Simulation summary

We ran DFT (r2SCAN) on monoclinic AlHfLi3O5 (Cm, monoclinic) and found that its shear modulus is 91 GPa and its elastic modulus (E) is 222 GPa.

When monoclinic Cu8GdMg3PSe12Si4Te3 (Pm, monoclinic) is calculated with HSEsol, the theoretical density is 5.05 g/cm^3 and the energy above the convex hull of competing phases is 72 meV per atom.

We ran DFT (r2SCAN) on the tetragonal NbPt (001) surface (P4/nmm, tetragonal) and found that its surface energy σ is 1.47 J/m².

We ran r²SCAN+rVV10 on Rb2PbBr4 (Pbam) and found that its magnetic moment is 0.00 μ_B/atom.